Calculated properties

We ran r2SCAN on an O atom (bonded to 1 In, 1 Ga and 1 Zn; 3.51 Å from the defect) at an O vacancy (charge 0; the missing O was bonded to 3 In and 1 Zn; nearest metals In at 1.5 Å, In at 2.0 Å, In at 2.4 Å, Zn at 2.5 Å and Zn at 3.1 Å) in non-crystalline InGaZnO4 (remark: not checked against measurements; a learned potential made the glass; with the core hole its sign may differ) and found that its O 1s BE shift (initial state only) vs. mean O BE of the defect-free film is -0.52 eV and its initial-state O 1s core-level binding energy shift relative to the same atom in the defect-free structure is -0.13 eV.